DFT results

h-BN, nearest-neighbor O_N–N_B pair, at the measured lattice, charge -1, Cs symmetry by RPBE => mean distance from O to 2 B neighbours (for the defect's O) 1.386 Å, mean distance from N to 2 N neighbours (for the defect's N) 1.462 Å